Simulation summary

tetragonal Ta3B2 (P4/mbm), electron carriers; r2SCAN with spin–orbit coupling (remark: The undoped crystal's own electrons and holes change the coefficient by 10 μV/K or more up to 10²¹ per cm³ at 300 K, up to 10²¹ at 600 K and up to 10²¹ at 900 K, and the second set's often at heavier doping and lower temperature too. Those values, of which some even have their sign reversed, hang on the overlap, and on giving electrons and holes the same relaxation time. r2SCAN can close a real gap); S (300 K, doping 1e+18 cm⁻³) 5 μV K⁻¹; S (300 K, doping 1e+19 cm⁻³) 5 μV K⁻¹; S (300 K, doping 1e+20 cm⁻³) 5 μV K⁻¹; S (300 K, doping 1e+21 cm⁻³) 6 μV K⁻¹